Computed values

## orthorhombic Y2B3C (Imm2)
r²SCAN results
mean interatomic distance between carbon and its 3 nearest neighbouring atoms: 1.808 Å